Simulation summary

Within RPBE ΔSCF on r2SCAN+rVV10 geometries, a Si atom (in C2H6ClSi; bonded to 2 C and Cl, and to O of the surface) of reacted SiMe2Cl2 (split into C2H6ClSi (on O and Ru) and Cl (on Ru)) on 0.25 ML O(hcp)/Ru(0001)-(2×2) (areal coverage of 0.99 per square nanometer) (remark: not checked against measurements; other products may be lower) is found to have a core-level Si 2p3/2 binding-energy shift (relative to Si bonded to 2 C and 2 Cl in gaseous SiMe2Cl2, after adding the adsorbate-free surface's work function) of -1.59 eV.
Within HSE06 ΔSCF on r2SCAN+rVV10 geometries, a Si atom (bonded to 3 H and N, and to O of the surface) of intact adsorbed SiH3(NiPr2) on surface-hydroxylated m-HfO2(-111) (2.3 OH_t and 2.3 OH_br per nm²) (areal coverage of 0.76 per square nanometer) (remark: not checked against measurements) is found to have a Si 2p3/2 binding energy shift relative to Si bonded to 3 H and N in gas-phase SiH3(NiPr2) of -0.46 eV.
A Si atom (in C3H9Si; bonded to 3 C, and to O of the surface) of the adsorbed product of the step SiMe3(NMe2) → SiMe3* + NMe2* on bare bixbyite In2O3(111) (coverage 0.56 per nm²) was studied in PBEsol ΔSCF on r2SCAN+rVV10 geometries (remark: not checked against measurements; the product may have lower forms), where its Si 2p3/2 core-electron binding energy shift (ΔCEBE) from Si attached to N and 3 C in an isolated Me3SiNMe2 molecule equals -0.01 eV.
A Si atom (bonded to 3 H and N; one of 3 alike) of intact adsorbed trisilylamine on (111)-oriented CoSi2 with a bare surface ending in the atomic planes Si, Co, Si (areal coverage of 0.91 per square nanometer) was studied in r2SCAN ΔSCF on r2SCAN+rVV10 geometries (remark: not checked against measurements; at best metastable, as a reacted form is lower), where its ΔBE(Si 2p3/2) vs. Si bonded to 3 H and N in SiH3(NSi2H6)(g) (adsorbate-free surface work function added) equals -0.71 eV, its initial-state part of the Si 2p3/2 shift (relative to Si bonded to 3 H and N in gaseous SiH3(NSi2H6), after adding the adsorbate-free surface's work function) equals 1.49 eV and its final-state (screening) part of the Si 2p3/2 shift (relative to Si bonded to 3 H and N in gaseous SiH3(NSi2H6), after adding the adsorbate-free surface's work function) equals -2.20 eV.
Within r2SCAN ΔSCF on r2SCAN+rVV10 geometries, a Si atom (in SiH3; bonded to 3 H, and to O of the surface) of reacted Si2H6 (split into SiH3 (on O) and SiH3 (on Zr)) on bare m-ZrO2(-111) surface (areal coverage of 0.75 per square nanometer) (remark: not checked against measurements; other products may be lower) is found to have a Si 2p3/2 binding energy shift relative to Si bonded to 3 H and Si in gas-phase Si2H6 of -0.39 eV, an initial-state contribution to the Si 2p3/2 core-level shift relative to Si bonded to 3 H and Si in gas-phase Si2H6 of 0.61 eV and a final-state contribution to the Si 2p3/2 core-level shift relative to Si bonded to 3 H and Si in gas-phase Si2H6 of -1.00 eV.
A Si atom (bonded to H and 3 C) of intact adsorbed SiHMe3 on bare NiAl(110) (coverage 1.08 per nm²) was studied in RPBE ΔSCF on r2SCAN+rVV10 geometries (remark: not checked against measurements), where its core-level Si 2p3/2 binding-energy shift (relative to Si bonded to H and 3 C in gaseous SiHMe3, after adding the adsorbate-free surface's work function) equals -1.12 eV.
A Si atom (bonded to H and 3 Cl) of intact adsorbed SiHCl3 on bare W(110) (coverage 0.88 per nm²) was studied in PBEsol ΔSCF on r2SCAN+rVV10 geometries (remark: not checked against measurements; at best metastable, as a reacted form is lower), where its Si 2p3/2 CLS after adding the surface's pre-adsorption work function (ref. Si bonded to H and 3 Cl in SiHCl3 gas) equals -1.70 eV.
Within PBEsol ΔSCF on r2SCAN+rVV10 geometries, a Si atom (bonded to 2 H and N, and to 2 Ni and Si of the surface) of intact adsorbed SiH3(NiPr2) on bare NiSi(010), in the setting Pnma, whose b is the shortest axis (coverage 0.89 per nm²) (remark: not checked against measurements; the thin slab distorts; the surface is metastable, as it has a lower form) is found to have a ΔBE(Si 2p3/2) vs. Si bonded to 3 H and N in SiH3(NiPr2)(g) (adsorbate-free surface work function added) of -0.76 eV.